DFT results

GaS (R-3m, No. 166), 2D sheet, number of layers: 3 by PET-OMat-S+D3(BJ) (machine-learned potential) -> cleaving energy 0.30 J/m^2
SnBiSbTe4 (P21/m, No. 11), 2D sheet, 1L by DFT (LDA) -> cleaving energy 0.28 J/m^2
NbS2Br2 (P-1), sheet, 1 layer by SevenNet-l3i5+D3(BJ) (machine-learned potential) -> cleaving energy 0.28 J/m^2
HgSO4 (Pmn21), sheet, 2 layers by SevenNet-0+D3(BJ) (machine-learned potential) -> cleaving energy 0.66 J/m^2
ScTaS6 (Pm), sheet, 1 layer by PET-OMat-S+D3(BJ) (machine-learned potential) -> cleaving energy 0.52 J/m^2
C (R-3m), sheet, 1 layer by DFT (LDA) -> cleaving energy 0.10 J/m^2
Sn2Pt2S7Se (Cm, No. 8), 2D sheet, number of layers: 2 by PET-OMat-S+D3(BJ) (machine-learned potential) -> cleaving energy 0.38 J/m^2
BiSbSe2Te (R3m, No. 160), 2D sheet, 1L by PBE+D3(BJ) -> cleaving energy 0.43 J/m^2
InTe (R3m), sheet, 2 layers by MACE-MPA-0+D3(BJ) (machine-learned potential) -> cleaving energy 0.30 J/m^2
CuI (P3m1, No. 156), 2D sheet, number of layers: 4 by PBE+D3(BJ) -> cleaving energy 0.34 J/m^2
CdPSe3 (R-3, No. 148), 2D sheet, number of layers: 2 by PET-OMat-S+D3(BJ) (machine-learned potential) -> cleaving energy 0.32 J/m^2
WMoS2Se2 (Pm, No. 6), 2D sheet, 1L by r2SCAN+rVV10 -> cleaving energy 0.37 J/m^2